trigonal manganese platinum gold antimonide Mn3PtAu2Sb3 (space group P3m1), cell parameters taken from Mn3PtNi2Sb3 | r²SCAN | calculated energy band gap 0.00 eV